First-principles data

cubic Sr-Au-In compound Sr2Au6In in Fm-3m, #225 | PET-MAD-S 1.6 (machine-learned potential) | volume: 23.9 Å³/atom
monoclinic lead mercury sulfide (PbHg2S3) in Cc, #9 | MS2 (remark: doubtful: it includes the strain energy of another functional's geometry) | ΔEf: -0.21 eV per atom
BaZn7O8 in P3m1 | MACE-MPA-0 (machine-learned potential) | B0: 105 GPa
cubic Cr-Cd compound CrCd3 in Pm-3m, #221 | r2SCAN (remark: not the ground state) | Debye temperature from elastic constants: 211.1 K
orthorhombic scandium bismuth oxide (ScBiO4) in Cmmm, #65, (010) in-plane biaxial strain of +0.5% | vdW-DF3-opt1 | volume: 13.1 Å³/atom
tetragonal yttrium manganese copper phosphide (YMnCuP2) in I-4m2, #119 | MACE-MPA-0 (machine-learned potential) (remark: not the ground state) | volume: 14.8 Å³/atom
Au4Li3 in Immm | SevenNet-l3i5 (machine-learned potential) | lowest Γ-point phonon frequency excluding acoustic modes (imaginary reported as negative): 35.32 cm-1
K2TeO4 in I4/mmm, on the lattice of Rb2TeO4 | LMBJ | theoretical Eg: 2.83 eV
K2InBiCl6 in R3 | mBJ | electron effective mass: 0.93 m0
trigonal magnesium niobium oxide (Mg2NbO3) in P-3m1, #164 | PET-OMat-S (machine-learned potential) | GH: 130.5 GPa | Young's modulus E in the Hill approximation: 317.5 GPa | elastic stiffness constant C11: 356.1 GPa | elastic stiffness constant C12: 125.6 GPa | elastic stiffness constant C13: 80.90 GPa | elastic stiffness constant C33: 390.6 GPa
tetragonal V-Nb-Cu compound V2NbCu3 in P4/mmm, #123 | PBEsol | ΔEf: 0.13 eV per atom
rhombohedral rubidium scandium telluride (RbScTe2) in R-3m, #166 | RPA@r2SCAN (remark: doubtful: it includes the strain energy of another functional's geometry) | ΔEf: -1.46 eV per atom
Na2AgTl3S6 in C2/m | SCAN+rVV10 | volume: 21.2 Å³/atom
Nb4S6TeSe in Pm | LDA | theoretical Eg: 0.00 eV
monoclinic ruthenium indium oxide (RuInO4) in P21/c, #14, (001) in-plane biaxial strain of +1.5% | PBEsol (remark: doubtful) | E(ε) − E(0): 3.799 meV/atom | average in-plane normal stress (+ tensile, − compressive): 3.835 GPa
rhombohedral ordered CdS0.2Se0.6Te0.2 in R3m, #160 | PBEsol | ΔEf: -0.43 eV per atom
trigonal Ga4NP2As in P3m1, #156, P3m1 ordered phase, 40% dissimilar pairs | r2SCAN | volume: 18.6 Å³/atom
monoclinic Mo-Nb compound Mo3Nb7 in C2/m, #12 | r2SCAN | density of states within about 0.2 eV of the Fermi energy: 0.907 states/eV per atom
tetragonal Zr-Ru-Rh compound Zr4RuRh in P4/mmm, #123 | WC | ΔEf: -0.51 eV per atom
tetragonal Sc-Co-Cu compound Sc4CoCu3 in P4/mmm, #123 | HSE06 (remark: doubtful) | magnetization M: 0.10 μB/atom
trigonal ordered Hf0.5Zr0.5Sb0.5As0.5 in P3m1, #156 | mBEEF | volume: 21.4 Å³/atom
trigonal ordered BaAl1.5In0.5O4 in P3, #143, cell parameters taken from Ba2Al3GaO8 | HSE06 | mean nearest-neighbor separation: 1.904 Å | ⟨dNN⟩ (In site, 4-fold coordination): 2.004 Å
TaRh in Pmma | PET-OMat-S (machine-learned potential) | lowest Γ-point phonon frequency excluding acoustic modes (imaginary reported as negative): 49.43 cm-1
rhombohedral FeCl2F6 in R-3, #148, pressurized to 4.5 GPa | r2SCAN+D3(BJ) | unit-cell parameter a: 6.869 Å | c: 8.485 Å | crystal density: 3.458 g/cm3 | mean nearest-neighbor separation: 1.783 Å | minimum first-shell distance around Cl: 1.884 Å | distance from Cl to its farthest first-shell neighbor: 1.884 Å
tetragonal ordered Mg0.5Zn0.5O in I-42d, #122 | HSE06 | electron effective mass: 0.32 m0
cubic Laves phase TmAl2 | rSCAN (remark: doubtful) | density of states within about 0.2 eV of the Fermi energy: 2.695 states/eV per atom
ZrRuMnAl in F-43m | TM | magnetization M: 0.50 μB/atom
cubic Ir-Ag-Zn-Ga compound IrAgZnGa in F-43m, #216 | r2SCAN | B0: 168 GPa
tetragonal Cr-Ru compound CrRu8 in I4/mmm, #139 | HSE06 | lowest Γ-point phonon frequency excluding acoustic modes (imaginary reported as negative): 104.6 cm-1
tetragonal yttrium cobalt platinum silicide (Y2CoPt3Si4) in P-4m2, #115 | v2-sregTM | density of states within about 0.2 eV of the Fermi energy: 0.425 states/eV per atom | near-EF spin polarization: 9.85 % | maximum local spin moment: 0.935 μB
triclinic Co-Cu-Ni compound Co2Cu2Ni in P1, #1 | RPA@PBEsol (remark: doubtful: it includes the strain energy of another functional's geometry) | configurational energy (C2/m ordering taken as zero): -3.473 meV/atom
TiSn2O6 in P-31m | MACE-MPA-0 (machine-learned potential) | GH: 92.40 GPa | Young's modulus E in the Hill approximation: 234.8 GPa | elastic stiffness constant C11: 296.8 GPa | elastic stiffness constant C12: 130.3 GPa | elastic stiffness constant C13: 115.3 GPa | elastic stiffness constant C33: 234.1 GPa